formula & system & functional & remark & result \\
\hline
oxygen interstitial defect in a-In-Ga-O, In/Ga = 1/2 & site average & HSE06 (relaxed in HSE06) + transition-state theory with r2SCAN prefactors & a learned potential made the glass; not checked against measurements; it may sooner change its charge at most sites; a lower hop is often missed & log10 of the lowest-barrier hop's rate per second (charge 0, the O-O bond passes to another pair of O, at 100 °C) -6.8; log10 of the lowest-barrier hop's rate per second (charge 0, the O-O bond passes to another pair of O, at 250 °C) -1.1; log10 of the lowest-barrier hop's rate per second (charge 0, the O-O bond passes to another pair of O, at 400 °C) 2.1 \\
Cl_O in amorphous In-Ga-Zn-O (In:Ga:Zn = 5:1:6) & site average & HSE06 (relaxed in HSE06) + transition-state theory with r2SCAN prefactors & a learned potential made the glass; not checked against measurements; a lower hop is often missed; one hop doesn't show how mobile it is & log10 of the lowest-barrier hop's rate per second (charge +1, Cl moves to another place, at 100 °C) -6.9; log10 of the lowest-barrier hop's rate per second (charge +1, Cl moves to another place, at 250 °C) -1.2; log10 of the lowest-barrier hop's rate per second (charge +1, Cl moves to another place, at 400 °C) 2.0 \\
interstitial F in amorphous InGaZnO4 of low density (4.75 g/cm³) & mean over sites & r2SCAN + transition-state theory & a learned potential made the glass; not checked against measurements; a lower hop is often missed; one hop doesn't show how mobile it is; leaves out hops that are too fast for the theory, which lowers the mean & log10 of the lowest-barrier hop's rate per second (charge -1, F moves to another place, at 100 °C) 0.2; log10 of the lowest-barrier hop's rate per second (charge -1, F moves to another place, at 250 °C) 3.8; log10 of the lowest-barrier hop's rate per second (charge -1, F moves to another place, at 400 °C) 5.8 \\
an O vacancy in amorphous Ga-Sn oxide (Ga:Sn = 1:1) & mean over sites & HSE06 + transition-state theory with r2SCAN prefactors & a learned potential made the glass; not checked against measurements & log10 of the lowest-barrier hop's rate per second (charge +2, the vacancy moves, at 100 °C) 2.9; log10 of the lowest-barrier hop's rate per second (charge +2, the vacancy moves, at 250 °C) 5.7; log10 of the lowest-barrier hop's rate per second (charge +2, the vacancy moves, at 400 °C) 7.3 \\
H_i in a-In-Si-Zn-O (In:Si:Zn = 3:1:2) & site average & r2SCAN + transition-state theory & a learned potential made the glass; not checked against measurements & log10 of the lowest-barrier hop's rate per second (charge +1, the proton moves to another O, at 100 °C) 5.2; log10 of the lowest-barrier hop's rate per second (charge +1, the proton moves to another O, at 250 °C) 7.5; log10 of the lowest-barrier hop's rate per second (charge +1, the proton moves to another O, at 400 °C) 8.8 \\
F_O in amorphous In-Ga-Zn-O (In:Ga:Zn = 3:2:1) & site average & HSE06 + transition-state theory with r2SCAN prefactors & a learned potential made the glass; not checked against measurements; a lower hop is often missed; one hop doesn't show how mobile it is & log10 of the lowest-barrier hop's rate per second (charge +1, F moves to another place, at 100 °C) -7.1; log10 of the lowest-barrier hop's rate per second (charge +1, F moves to another place, at 250 °C) -1.4; log10 of the lowest-barrier hop's rate per second (charge +1, F moves to another place, at 400 °C) 1.8 \\